crystal & space group & case & method & result & measured \\
\hline
YNbO$_{4}$ & P2/c & - & r²SCAN & bulk modulus 162 GPa & - \\
CuAlOSe & P4/nmm & - & r²SCAN & volume 13.6 Å³ per atom & - \\
Li$_{2}$FeCoAs$_{2}$ & P$\bar{4}$m2 & - & r²SCAN & calculated band gap 0.00 eV & - \\
GeW2S6 & P-3m1 & - & r2SCAN+rVV10 & shear modulus 37 GPa; Young's modulus 90 GPa & - \\
BiInO$_{3}$ & R3c & (11$\bar{2}$0) face & r²SCAN & surface energy 1.01 J/m² & - \\
PdCrF5 & C2/c & - & r2SCAN+U & energy of formation -2.29 eV per atom & - \\
Hg$_{2}$Ta$_{3}$Se$_{6}$ & P3m1 & - & r2SCAN+rVV10 & calculated band gap 0.00 eV & - \\
cinnabar HgTe & P3121 & - & r²SCAN & bulk modulus 13 GPa & HgTe (zincblende, F-43m): bulk modulus = 42.3 GPa \\
Rb$_{4}$Hf$_{4}$Ge$_{3}$O$_{16}$ & Pc & - & r2SCANh & calculated least direct gap 4.81 eV; density 4.68 g/cm³; energy above competing phases 22 meV/atom & - \\
GaH2P3O10·2H2O & P2/c & - & HSE06+D3 & calculated band gap 7.51 eV & - \\
Sb$_{2}$O$_{3}$Cl$_{3}$ & R32 & - & r2SCAN+rVV10 & spin polarisation of the current, negative for the minority spin 0.00 %; root-mean-square Fermi velocity 2.71 10⁵ m/s; lowest plasma frequency of any direction 0.82 eV; resistivity times mean free path 42.7 10⁻¹⁶ Ω m²; resistivity times mean free path, along the best axis 30.8 10⁻¹⁶ Ω m²; resistivity times mean free path, along the worst axis 189.4 10⁻¹⁶ Ω m² & - \\
NbSiTe & P4/nmm & - & r2SCAN+rVV10 & density 6.55 g/cm³; energy above competing phases 28 meV/atom; cohesive energy 5.26 eV/atom; states at Fermi level 0.43 per eV per atom & - \\